{"formula": "HfZrN (100) surface", "sg": "Pmn2_1, orthorhombic", "case": "4.9 Å thick film", "xc": "PET-OMat-S (machine-learned potential)", "surface energy γ [J m-2]": 2.09}